{"compound": "ZnLa₂O₄", "space_group": "Cmce", "method": "DFT (PBE)", "harmonic mean of the directional hole effective masses [m0]": 0.769}
{"compound": "GaIn₃Cu₄O₈", "space_group": "P2/m", "system": "at 3 gigapascals", "method": "DFT (PBEsol)", "remark": "doubtful", "harmonic mean of the directional hole effective masses [m0]": 2.712}
{"compound": "ordered Sc₀.₈In₀.₂N", "space_group": "R-3m", "system": "(0001) biaxial strain, ε = -1%", "method": "WC", "harmonic mean of the directional hole effective masses [m0]": 0.378}
{"compound": "ScAl3N4", "space_group": "P-43m", "method": "r2SCAN meta-GGA", "harmonic mean of the directional hole effective masses [m0]": 2.012}
{"compound": "NbLuO₄", "space_group": "P2₁", "method": "LDA (VWN)", "remark": "doubtful", "harmonic mean of the directional hole effective masses [m0]": 2.061}
{"compound": "Zn₅MgTe₆", "space_group": "R3", "method": "DFT (PBEsol)", "harmonic mean of the directional hole effective masses [m0]": 0.249}
{"compound": "ordered Si₀.₅Ge₀.₅", "space_group": "Imm2", "system": "ε_[100] = -0.8%, uniaxial", "method": "GFN1-xTB (tight binding)", "remark": "doubtful: the gap is so narrow that the bands may be inverted", "harmonic mean of the directional hole effective masses [m0]": 0.191}
{"compound": "HfTiO4", "space_group": "Pnc2", "system": "+2.4% biaxial strain in the (001) plane, other dimensions held", "method": "DFT (PBE)", "harmonic mean of the directional hole effective masses [m0]": 1.506, "energy relative to the unstrained structure [meV/atom]": 17.65, "average in-plane stress (σ_xx + σ_yy)/2 (tensile > 0) [GPa]": 10.13}
{"compound": "InSc₂N₃", "space_group": "Immm", "system": "-3.6% strain along [100], no Poisson relaxation", "method": "DFT (PBE)", "harmonic mean of the directional hole effective masses [m0]": 0.562, "energy relative to the unstrained structure [meV/atom]": 19.75, "longitudinal stress in uniaxial tension (+) or compression (−) [GPa]": -15.23}
{"compound": "GeBi₃SbS₇", "space_group": "P3m1", "method": "WC", "harmonic mean of the directional hole effective masses [m0]": 0.392}
{"compound": "B2Te5", "space_group": "I4/m", "method": "revPBE", "harmonic mean of the directional hole effective masses [m0]": 0.302}
{"compound": "Ga4Al2SbPAs4", "space_group": "C2", "system": "+2% biaxial strain in the (001) plane, other dimensions held", "method": "DFT-LDA", "remark": "doubtful: the gap is so narrow that the bands may be inverted", "harmonic mean of the directional hole effective masses [m0]": 0.062}